DFT results

DD-PBE0 on r2SCAN geometries gives atomic Mg incorporated interstitially in silicon-rich a-SiN:H ([H] = 13 at.%) (charge +2, Fermi level at mid-gap, mean over cells' lowest sites) (remark: not checked against measurements; the glass is a bond-switching model) a solution energy (against a free Mg atom) of -0.82 eV.

r2SCAN-D4//ωB97X-D3(BJ) predicts that the gas-phase dissociation Ge(OH)(Me-amd) → Ge(Me-amd) + OH (Me-amd: N,N'-dimethylacetamidinato) (remark: not checked against measurements) has a bond dissociation energy at 0 K of 4.00 eV.

r2SCAN+rVV10 predicts that the reaction Ti(NMe2)4 → Ti(NMe2)3* + NMe2* (dissociative adsorption) on O(2×1)/Mo(110) (θ = 0.50 ML, threefold hollow) (1.12 nm² cell) has a Ti-N distance at the transition state (a bond that the reaction breaks) of 2.29 Å and a lower bound on the transition state's imaginary frequency of 38 cm-1.

PBEsol on HSE06 geometries predicts that the model's only Si atom bonded to three O and one Si in the Si0.75Ge0.25 in a stack of nitrided SiO2 on Si0.75Ge0.25(110) strained to Si (remark: atoms' shifts narrowly missed their lab check; one small model of the interface; the frozen core made Si's shifts 12% too large in test molecules) has an initial-state Si 2p binding-energy shift (relative to the mean line inside the Si0.75Ge0.25) of 1.08 eV.

RPBE gives B2H6 adsorbed on bare RuAl(110) (coverage 1.00 per nm², intact) (remark: the same calculation in r2SCAN+rVV10 missed its lab check; at best metastable, as a reacted form is lower in r2SCAN+rVV10) an adsorption energy (negative if bound) of -0.10 eV.

rev-vdW-DF2 predicts that an overlayer of NO on Si-terminated Mo5Si3(110) (1.01 nm² cell) (remark: the surface itself rearranges; at best metastable in rev-vdW-DF2) has a work function (11.9 per nm²) of 6.23 eV, a mean Bader charge per adsorbate (11.9 per nm²) of -1.48 e, a work function (14.9 per nm²) of 6.61 eV and a mean Bader charge per adsorbate (14.9 per nm²) of -1.34 e.

rev-vdW-DF2 gives CH2CH(ads) on nitrogen-terminated ε-TaN(10-11) a shortest bond from adsorbate C to surface Ta of 2.18 Å, a shortest bond from adsorbate H to surface Ta of 2.12 Å, a longest C-H bond length within the adsorbate of 1.15 Å and a C-C bond length within the adsorbate of 1.48 Å.

PBEsol gives rutile TiO2 ((100) film strained 50% of the way to the lattice of IrO2, space group Pnn2, the ideal rutile cell's axes) (remark: the same calculation in PBEsol on the r2SCAN+rVV10 structure missed its lab check; functionals give different space groups) an optical permittivity along a of 7.35, an optical permittivity along b of 7.29 and an optical permittivity along c of 7.96.

scalar-relativistic r2SCAN gives the oxygen–vanadium neutral-atom pair in isolation (lowest electronic state found, positive if the V end is positive) a dipole moment (0.125 Å apart) of -1.56 D, a dipole moment (0.15 Å apart) of -1.84 D, a dipole moment (0.2 Å apart) of -1.81 D, a dipole moment (0.25 Å apart) of -0.46 D, a dipole moment (0.3 Å apart) of 0.36 D and a dipole moment (0.35 Å apart) of 0.48 D.

r2SCAN + T-matrix and Boltzmann transport predicts that Ga on C's site in 4H-SiC in P63mc (4H polytype, hexagonal (h) C site, charge +1, 2 unpaired electrons, no free-carrier scattering, 1e20 defects/cm³) (remark: this method missed its lab check on dopants that give free carriers; the defect's scattering is probably a little low; leaves out scattering by the defect's spin or reorientation) has a mean phonon-defect scattering rate (2 THz) of 1.6 ns⁻¹, a mean phonon-defect scattering rate (3 THz) of 15 ns⁻¹, a mean phonon-defect scattering rate (4 THz) of 360 ns⁻¹, a mean phonon-defect scattering rate (6 THz) of 280 ns⁻¹, a mean phonon-defect scattering rate (8 THz) of 190 ns⁻¹ and a mean phonon-defect scattering rate (12 THz) of 140 ns⁻¹.

LDA predicts that Pca2₁ ZrO2 with 3.12% Ga on cation sites and 1.56% F on anion sites (stress-free, one quasi-random Zr31GaO63F cell, uniform polarization reversal with oxygen crossing the cation planes, through Pbcm) (remark: not checked against measurements) has a switching barrier of 123.4 meV per formula unit, an energy of the reversed state relative to the start, with the dopants left in place of 0.1 meV per formula unit and a spontaneous polarization (half the charge switched along c) of 67.6 μC/cm².

CCSD(T)//ωB97X-D3(BJ) gives the gas-phase dissociation GeH2(NMe2) → GeH2 + NMe2 (remark: not checked against measurements) a bond dissociation energy at 0 K of 2.13 eV.